Simulation summary

According to HSE06, Gd on Zr's site in monoclinic ZrO2 in P21/c (remark: not checked against measurements) has a most positive stable charge state of 1 e and a lowest stable defect charge state of -1 e.
According to DD-RSH-CAM, the point defect Pt_{Al} in ordered AlSb0.75As0.25 in P-43m, #215 (atomically ordered alloy) has a most positive stable charge state of 1 e.
At the r2SCAN+rVV10 with HSE06 band edges level, the point defect Mg_{i} in ordered GeSe0.75S0.25 in P-1, #2 (atomically ordered alloy) (remark: a further charge may be stable; a lower state may be missing) shows a most positive stable charge state of 2 e.
At the DD-RSH-CAM level, the point defect Au_{i} in wurtzite CdSe (remark: a lower state may be missing; a further charge may be stable; this method missed its lab check) shows a most positive stable charge state of 1 e and a lowest stable defect charge state of 0.00 e.
At the r2SCAN with HSE06 band edges level, Gd on Sr's site in Aurivillius-phase SrBi2Ta2O9 in Cmc21 (remark: a further charge may be stable; this method missed its lab check) shows a most positive stable charge state of 1 e and a lowest stable defect charge state of 0.00 e.
At the r2SCAN with HSE06 band edges level, Na on Ga's site in Ga3AlP4 in P-43m (an ordered alloy) (remark: a charge may not be stable) shows a most positive stable charge state of 1 e.
At the DD-RSH-CAM level, the point defect B_{S} in 1T-HfS2 in P-3m1, #164 (remark: a further charge may be stable) shows a most positive stable charge state of 5 e.
At the DD-RSH-CAM level, the point defect Se_{N} in ordered Ga0.125Al0.875N in Cm, #8 (at the 4b lattice site of an ordered alloy, surrounded by 3 aluminum and 1 gallium atoms averaging 1.90 Å from the site) (remark: a lower state may be missing; a further charge may be stable; this method missed its lab check) shows a most positive stable charge state of 1 e and a lowest stable defect charge state of -1 e.